trigonal NiCo (P-3m1, #164) | r²SCAN | imaginary part of the dielectric constant due to interband transitions at 3 eV: 13 | imaginary part of the dielectric constant due to interband transitions at 5 eV: 4.4
orthorhombic Cu4Sc3Ge2Si2 (Immm, #71) | r²SCAN | imaginary part of the dielectric constant due to interband transitions at 3 eV: 18 | imaginary part of the dielectric constant due to interband transitions at 5 eV: 9.8
monoclinic Ni3CaP2 (C2/m, #12) | r²SCAN | imaginary part of the dielectric constant due to interband transitions at 3 eV: 9.2 | imaginary part of the dielectric constant due to interband transitions at 5 eV: 6.1
orthorhombic Pd6ScGe (Amm2, #38) | r²SCAN | imaginary part of the dielectric constant due to interband transitions at 0.5 eV: 67 | imaginary part of the dielectric constant due to interband transitions at 0.75 eV: 43 | imaginary part of the dielectric constant due to interband transitions at 1 eV: 37 | imaginary part of the dielectric constant due to interband transitions at 1.25 eV: 39 | imaginary part of the dielectric constant due to interband transitions at 1.5 eV: 32 | imaginary part of the dielectric constant due to interband transitions at 2 eV: 21
tetragonal Sn2AuMgBa (I-4m2, #119) | r²SCAN | imaginary part of the dielectric constant due to interband transitions at 3 eV: 14 | imaginary part of the dielectric constant due to interband transitions at 5 eV: 5.8
rhombohedral Al2Mo3W3 (R32, #155) | r²SCAN | imaginary part of the dielectric constant due to interband transitions at 3 eV: 23 | imaginary part of the dielectric constant due to interband transitions at 5 eV: 15
orthorhombic PdNiTa (Cmcm, #63) | r²SCAN | imaginary part of the dielectric constant due to interband transitions at 3 eV: 20 | imaginary part of the dielectric constant due to interband transitions at 5 eV: 12
hexagonal Zn2Hf (P63/mmc, #194) | r²SCAN | imaginary part of the dielectric constant due to interband transitions at 0.5 eV: 63 | imaginary part of the dielectric constant due to interband transitions at 0.75 eV: 30 | imaginary part of the dielectric constant due to interband transitions at 1 eV: 52 | imaginary part of the dielectric constant due to interband transitions at 1.25 eV: 33 | imaginary part of the dielectric constant due to interband transitions at 1.5 eV: 26 | imaginary part of the dielectric constant due to interband transitions at 2 eV: 14